crystal; symmetry; case; functional; remark; result
fluorosilicate glass (SiOF) with 7% F (modelled as Si36F8O68); -; one Ar atom, at one cell's bottleneck, in a ring of 8 Si and 8 O atoms, centred 1.76 Å from the nearest atom of the undisturbed glass, closest contact Ar to F 2.62 Å, at the transition state; r2SCAN+rVV10; the glass is a bond-switching model; "Bader charge of Ar 0.00 e; largest displacement of an atom of the glass 1.15 Å; strain energy of the glass 0.64 eV"
SiO₂ (amorphous, densified); -; one Ar atom, energetically preferred site in one glass model, centered 2.43 Å from the nearest atom of the unperturbed network, closest approach Ar–O at 2.75 Å, guest at rest; r2SCAN+rVV10; the glass is a bond-switching model; "Bader charge of Ar 0.00 e; largest displacement of an atom of the glass 0.33 Å; strain energy of the glass 0.16 eV"
hydrogen-free silicon oxycarbide glass with 9 atomic percent carbon (simulated as Si₄₂C₁₀O₆₄); -; one Ar atom, energetically preferred site in one glass model, centered 3.38 Å from the nearest atom of the unperturbed network, closest approach Ar–O at 3.39 Å, guest at rest; r2SCAN+rVV10; the glass is a bond-switching model; "Bader charge of Ar 0.00 e; largest displacement of an atom of the glass 0.01 Å; strain energy of the glass 0.00 eV"
amorphous BN with sp² bonding; -; one Ar atom, energetically preferred site in one glass model, centered 2.79 Å from the nearest atom of the unperturbed network, closest approach Ar–N at 2.97 Å, guest at rest; r2SCAN+rVV10; the glass is a bond-switching model; "Bader charge of Ar -0.02 e; largest displacement of an atom of the glass 0.18 Å; strain energy of the glass 0.06 eV"
Si₃₂C₁₆O₄₈H₃₂ model of organosilicate glass (SiCOH) in which one bridge in four is CH₂; -; one Ar atom, transition state of the bottleneck hop in one glass model, through a ring of 8 Si, 2 C and 6 O, centred 1.72 Å from the closest atom of the undistorted host, tightest contact 2.66 Å from guest Ar to host H; r2SCAN+rVV10; the glass is a bond-switching model; "Bader charge of Ar 0.00 e; largest displacement of an atom of the glass 1.18 Å; strain energy of the glass 0.46 eV"
TiO₂ in the amorphous state; -; one Ar atom, at the saddle point of the hop through one cell's limiting aperture, centered 1.37 Å from the closest atom of the undeformed glass, nearest contact Ar–O 2.49 Å; r2SCAN+rVV10; "a learned potential made the glass; bonds of the glass change; what the saddle joins is unconfirmed; the barrier is only a lower bound for its path; a lower path may be missing; the top is approximate, as no saddle converged"; "Bader charge of Ar 0.00 e; largest displacement of an atom of the glass 1.88 Å; strain energy of the glass 3.41 eV; strain energy that stays once the gas is removed 1.05 eV"
Si₄O₅N₂ in the amorphous state; -; one Ar atom, energetically preferred site in one glass model, centered 2.66 Å from the nearest atom of the unperturbed network, closest approach Ar–O at 2.81 Å, guest at rest; r2SCAN+rVV10; a learned potential made the glass; "Bader charge of Ar 0.00 e; largest displacement of an atom of the glass 0.16 Å; strain energy of the glass 0.05 eV"
Si₂₇C₁₈O₄₅H₅₄ supercell representing low-k OSG (SiCOH) with 2 terminal methyls per 3 Si; -; one Ar atom, energetically preferred site in one glass model, centered 2.9 Å from the nearest atom of the unperturbed network, closest approach Ar–H at 3.01 Å, guest at rest; r2SCAN+rVV10; the glass is a bond-switching model; "Bader charge of Ar 0.00 e; largest displacement of an atom of the glass 0.15 Å; strain energy of the glass 0.01 eV"
AlN in the amorphous state; -; one Ar atom, energetically preferred site in one glass model, centered 0.78 Å from the nearest atom of the unperturbed network, closest approach Ar–Al at 2.52 Å, guest at rest; r2SCAN+rVV10; "a learned potential made the glass; bonds of the glass change"; "Bader charge of Ar -0.14 e; largest displacement of an atom of the glass 2.04 Å; strain energy of the glass 1.53 eV; strain energy that stays once the gas is removed 1.23 eV"
hydrogenated amorphous silicon carbide (SiC:H) with 42% H (modelled as Si40C44H60); -; one Ar atom, at one cell's bottleneck, centred 1.6 Å from the nearest atom of the undisturbed glass, closest contact Ar to H 2.02 Å, at the transition state; r2SCAN+rVV10; the glass is a bond-switching model; "Bader charge of Ar -0.03 e; largest displacement of an atom of the glass 1.24 Å; strain energy of the glass 0.55 eV"
amorphous SiO₂ with one OH group per six Si atoms (Si₃₆O₇₅H₆ model); -; one Ar atom, energetically preferred site in one glass model, centered 3.19 Å from the nearest atom of the unperturbed network, closest approach Ar–O at 3.23 Å, guest at rest; r2SCAN+rVV10; the glass is a bond-switching model; "Bader charge of Ar 0.00 e; largest displacement of an atom of the glass 0.06 Å; strain energy of the glass 0.01 eV"
BPSG with an atomic ratio B:P:Si = 3:2:14 (modeled as Si₂₈B₆P₄O₇₅); -; one Ar atom, energetically preferred site in one glass model, centered 3.09 Å from the nearest atom of the unperturbed network, closest approach Ar–O at 3.17 Å, guest at rest; r2SCAN+rVV10; the glass is a bond-switching model; "Bader charge of Ar 0.00 e; largest displacement of an atom of the glass 0.08 Å; strain energy of the glass 0.00 eV"
Nb₂O₅ in the amorphous state; -; one Ar atom, energetically preferred site in one glass model, centered 2.89 Å from the nearest atom of the unperturbed network, closest approach Ar–O at 2.95 Å, guest at rest; r2SCAN+rVV10; a learned potential made the glass; "Bader charge of Ar 0.00 e; largest displacement of an atom of the glass 0.07 Å; strain energy of the glass 0.02 eV"
amorphous SiOCN network in which 11% of the atoms are hydrogen (simulation cell Si₄₀O₄₀N₁₈C₁₀H₁₄); -; one Ar atom, energetically preferred site in one glass model, centered 2.78 Å from the nearest atom of the unperturbed network, closest approach Ar–H at 2.78 Å, guest at rest; r2SCAN+rVV10; the glass is a bond-switching model; "Bader charge of Ar 0.00 e; largest displacement of an atom of the glass 0.03 Å; strain energy of the glass 0.00 eV"
amorphous H₁₂Si₁₀₈ (a-Si:H, 10 at.% H); -; one Ar atom, at one cell's bottleneck, in a ring of 12 Si atoms, centred 2.18 Å from the nearest atom of the undisturbed glass, closest contact Ar to Si 2.61 Å, at the transition state; r2SCAN+rVV10; a learned potential made the glass; "Bader charge of Ar -0.17 e; largest displacement of an atom of the glass 0.62 Å; strain energy of the glass 1.51 eV"
amorphous SiBCN with 8% H (modelled as Si28B24N54C8H10); -; one Ar atom, at one cell's lowest site, centred 3.02 Å from the nearest atom of the undisturbed glass, closest contact Ar to H 3.02 Å, at rest; r2SCAN+rVV10; the glass is a bond-switching model; "Bader charge of Ar -0.01 e; largest displacement of an atom of the glass 0.01 Å; strain energy of the glass 0.00 eV"
amorphous hydrogenated silicon carbonitride (a-SiCN:H) containing 21 at.% hydrogen (Si₄₆N₃₂C₂₆H₂₈ model); -; one Ar atom, transition state of the bottleneck hop in one glass model, through a ring of 6 Si, 3 C and 3 N, centred 1.29 Å from the closest atom of the undistorted host, tightest contact 1.98 Å from guest Ar to host H; r2SCAN+rVV10; the glass is a bond-switching model; "Bader charge of Ar -0.06 e; largest displacement of an atom of the glass 2.60 Å; strain energy of the glass 2.59 eV"
copper; Fm-3m; Ar trapped at a vacancy, Ar coordinated by 12 Cu; r2SCAN; -; "Bader charge of Ar -0.15 e; Bader volume of Ar 14.5 Å³"
HfO₂ in the amorphous state; -; one Ar atom, transition state at a single cell's bottleneck: centre to nearest atom of the empty glass 2.03 Å, ring composition 4 Hf and 4 O, shortest guest–glass separation Ar···O 2.41 Å; r2SCAN+rVV10; "a learned potential made the glass; bonds of the glass change; a lower path may be missing"; "Bader charge of Ar -0.02 e; largest displacement of an atom of the glass 1.04 Å; strain energy of the glass 1.23 eV"
SiOₓ (amorphous, x = 1.75, cell formula Si₄₀O₇₀); -; one Ar atom, energetically preferred site in one glass model, centered 3.2 Å from the nearest atom of the unperturbed network, closest approach Ar–O at 3.25 Å, guest at rest; r2SCAN+rVV10; the glass is a bond-switching model; "Bader charge of Ar 0.00 e; largest displacement of an atom of the glass 0.05 Å; strain energy of the glass 0.00 eV"
Ta₂O₅ in the amorphous state; -; one Ar atom, transition state at a single cell's bottleneck: centre to nearest atom of the empty glass 1.9 Å, ring composition 5 Ta and 5 O, shortest guest–glass separation Ar···O 2.65 Å; r2SCAN+rVV10; a learned potential made the glass; "Bader charge of Ar -0.03 e; largest displacement of an atom of the glass 0.81 Å; strain energy of the glass 0.62 eV"